DFT results

Q: What does DFT-PBE give for a (11$\bar{2}$0)-oriented Ba$_{2}$S$_{6}$ScTa surface (R$\bar{3}$) (10.6-Å-thick slab)?
A: The EA is 4.9 eV.

Task: estimate the DFT-PBEsol result for CdMg$_{2}$O$_{8}$SnZn$_{4}$ (P1).
Answer: directional harmonic mean hole mass ⟨1/m$_{h}$*⟩⁻¹ 1.668 m_e and MgCdZn$_{2}$O$_{4}$–MgSnZn$_{2}$O$_{4}$ mixing energy (P1 endmembers as reference) -13.56 meV/atom

Task: estimate the DFT-PBEsol result for Fe$_{Co}$ in stannite-type CoCu$_{2}$S$_{4}$Sn (1 in every 4 substituted).
Answer: total spin moment m$_{s}$ of the cell 0.994 Bohr magnetons and max. atomic spin moment m$_{s}$ 2.815 Bohr magnetons

Task: estimate the revPBE result for Vac$_{B}$[0] (site 2 of 2) in B$_{4}$ScV (Pmmm) (24-atom supercell).
Answer: DOS within ~0.4 eV of E$_{F}$ 0.332 states/eV per atom